{"compound": "ZrSiP2", "space_group": "Pm", "method": "DFT-r2SCAN", "theoretical band gap Eg [eV]": 0.0}
{"compound": "AlGaN2V4", "space_group": "P-6m2", "method": "DFT-HSE06", "theoretical band gap Eg [eV]": 0.0}
{"compound": "BiO2Y2", "space_group": "I4/mmm", "system": "+2.4% equibiaxial strain in (100)", "observed": "unstrained BiO2Y2 (I4/mmm): band gap = 0 eV (a metal, no gap)", "method": "DFT-HSE06", "theoretical band gap Eg [eV]": 0.0}
{"compound": "CdInSr", "space_group": "C2/m", "method": "r²SCAN+SOC", "theoretical band gap Eg [eV]": 0.0}
{"compound": "CaMgSe2", "space_group": "R-3m", "system": "using the CaMgS2 cell parameters", "method": "DFT-HSE06", "theoretical band gap Eg [eV]": 2.9}
{"compound": "Au3InSn2", "space_group": "P-6m2", "method": "DFT-HSE06", "theoretical band gap Eg [eV]": 0.0}
{"compound": "S5SeSn2Zr", "space_group": "P3m1", "method": "HSEsol", "theoretical band gap Eg [eV]": 1.1}
{"compound": "AgCuNi2O4", "space_group": "P-6m2", "method": "HSE03", "theoretical band gap Eg [eV]": 0.0}
{"compound": "CHf2N3V2", "space_group": "Pmm2", "method": "LAK", "theoretical band gap Eg [eV]": 0.0}
{"compound": "Hf2CoCu", "space_group": "Fm-3m", "method": "DFT-HSE06", "theoretical band gap Eg [eV]": 0.0}
{"compound": "lead bismuth oxybromide", "space_group": "I4mm", "observed": "PbBiO2Br (anti-ThCr2Si2 type): band gap = 2.47 eV", "method": "TASK", "theoretical band gap Eg [eV]": 3.1}
{"compound": "barium hexafluoroplumbate", "space_group": "R-3m", "system": "using the BaSnF6 cell parameters", "method": "DFT-PBEsol", "theoretical band gap Eg [eV]": 3.1}